DFT results

| Compound | Space group | System | Theory | Remark | Magnetic moment [Bohr magnetons per atom] |
|---|---|---|---|---|---|
| tetragonal FePd5Sb | No. 123 | [110] axis strained uniaxially by -2.25% | r²SCAN | - | 0.00 |
| rhombohedral Mn2Fe3Co3 | No. 166 | - | GGA-PBEsol | doubtful | 0.53 |